[r2SCAN+rVV10] orthorhombic Hg3Rb2Se4 (space group Ibam): E_f = -0.71 eV/atom
[r2SCAN meta-GGA] hexagonal Ni7V (space group P-6m2): E_f = -0.04 eV/atom
[r2SCAN meta-GGA] tetragonal SnNi2LaSb (space group P4/nmm): E_f = -0.61 eV/atom
[r2SCAN meta-GGA] tetragonal GaRh5Hf2B2 (space group P4/mbm): E_f = -0.89 eV/atom
[r2SCAN meta-GGA] cubic BiGa3 (space group Pm-3m): E_f = 0.24 eV/atom
[r2SCAN+rVV10] monoclinic C6H5Cl2NaO4S (space group P21/c): E_f = -0.65 eV/atom
[r2SCAN meta-GGA] Hf3MnCo8 (space group R3m): E_f = -0.27 eV/atom
[r2SCAN meta-GGA] tetragonal Ga4Rh3Mn (space group P4/mmm): E_f = -0.58 eV/atom
[r2SCAN meta-GGA] RbTaTeO6 (space group P-31c): E_f = -2.06 eV/atom
[r2SCAN+rVV10] monoclinic HgAgI (space group Pm): E_f = -0.13 eV/atom
[r2SCAN meta-GGA] SrCePd2Sn4 (space group Amm2): E_f = -0.74 eV/atom
[r2SCAN meta-GGA] orthorhombic PtNiCa (space group Imma): E_f = -0.67 eV/atom
[r2SCAN+rVV10] triclinic Tl3Se4H4 (space group P-1): E_f = -0.14 eV/atom
[r2SCAN meta-GGA] orthorhombic Cu3PtCa4 (space group Pmm2): E_f = -0.36 eV/atom
[r2SCAN meta-GGA] monoclinic Mo2BiRbO8 (space group P21/c): E_f = -2.06 eV/atom
[r2SCAN+rVV10] BaAg2SbCl8 (space group P-1): E_f = -1.30 eV/atom
[r2SCAN meta-GGA] monoclinic Pt5Pd5Ta2 (space group C2/m): E_f = -0.54 eV/atom
[r2SCAN meta-GGA] tetragonal Al8RhY2 (space group P4/mmm): E_f = -0.58 eV/atom
[r2SCAN+rVV10] tetragonal BiAg4Sr2Sb3 (space group P-4m2): E_f = -0.48 eV/atom
[r2SCAN meta-GGA] tetragonal Al4Ag3 (space group I4mm): E_f = -0.01 eV/atom
[r2SCAN meta-GGA] Mn3Ni3AsP2 (space group P-62m): E_f = -0.54 eV/atom
[r2SCAN meta-GGA] rhombohedral Mg2PH (space group R-3m): E_f = -0.55 eV/atom
[r2SCAN meta-GGA] monoclinic TaAcSr2O6 (space group P21/c): E_f = -3.33 eV/atom
[r2SCAN+U+rVV10] trigonal VAlKBr6 (space group P-31c): E_f = -1.38 eV/atom
[r2SCAN meta-GGA] CaWB4 (space group P6/mmm): E_f = -0.34 eV/atom
[r2SCAN meta-GGA] orthorhombic CrGeAsO (space group Pmc21): E_f = -0.57 eV/atom
[r2SCAN+rVV10] CsTlGeTe3 (space group P-1): E_f = -0.52 eV/atom
[r2SCAN meta-GGA] V2N (space group Pbcn): E_f = -1.09 eV/atom [observed: V2N (P-31m): formation enthalpy = -264.5 kJ/mol (298 K)]
[r2SCAN meta-GGA] tetragonal Sn3In12Sb (space group P4/mmm): E_f = 0.06 eV/atom
[r2SCAN meta-GGA] tetragonal CuNi5Fe2 (space group I4/mmm): E_f = -0.07 eV/atom
[r2SCAN meta-GGA] FeNiRhGa (space group F-43m): E_f = -0.35 eV/atom
[r2SCAN meta-GGA] CaPtAgGa2 (space group P4/nmm): E_f = -0.66 eV/atom